{"compound": "bare W(110)", "system": "F atom (bonded to W; F-W 1.84 Å; one of 2 alike) of intact adsorbed WF6, coverage 0.88 per nm²", "method": "RPBE ΔSCF on r²SCAN+rVV10 geometries", "remark": "its lab check passed, but had no case like this; at best metastable, as a reacted form is lower", "F 1s BE (vs. E_F, one-point calibration to experiment) [eV]": 684.73}